Simulation summary

Calculations on the reaction O-H* + SiH3Cl → O-SiH3* + HCl (first ligand exchange) on a-SiO2 slab with a surface OH concentration of 4.1 per nm² (in-plane supercell area of 1.45 nm²) with r2SCAN+rVV10 (remark: one patch of a glass that a learned potential made) yield a zero-point energy correction to the activation barrier from the adsorbed state of 0.03 eV, a ZPE(TS) − ZPE(separated reactants) of 0.06 eV, a vibrational zero-point contribution to the adsorption energy ΔE_ads in the pre-reaction complex of 0.03 eV and a ΔZPE (separated reactants → separated products) of -0.07 eV.